Simulation summary

rev-vdW-DF2 gives Na2InSbI3Br3 (P1) (remark: doubtful: it includes the strain energy of another functional's geometry) a ΔEf of -1.09 eV/atom.